Computed values

bare Cu(111) surface, hydridodimethylaluminium adsorbed on a full inhibitor layer of butanethiol (bound by BuSH → C4H9S* + ½ H2; 6.1 per nm²), less one molecule per cell,, 1.48 nm² cell by r2SCAN+rVV10 → shortest adsorbate–surface Al–Cu distance (Al of the adsorbate, Cu of the surface) 2.77 Å, shortest adsorbate–surface H–Cu distance (H of the adsorbate, Cu of the surface) 1.61 Å, minimum interatomic distance between Al of the adsorbed molecule and S of the inhibitor layer 2.35 Å, vertical position of the precursor's Al atom relative to the topmost non-hydrogen atom of the unperturbed layer, positive above -4.3 Å, Q_Bader(adsorbate) 0.21 e